Computed values

Task: estimate the TASK result for Sb on Si's site near the interface of SiO2 on Si0.75Ge0.25(001) strained to Si (1.7 Å into the amorphous SiO2 from interface 1, at a site bonded to 4 O) (remark: one site in one model; one charge is only metastable; includes a wider rearrangement of the stack; the same calculation in HSE06 missed its lab check).
Answer: defect transition level (+1/0) above E_V of Si0.75Ge0.25 -0.33 eV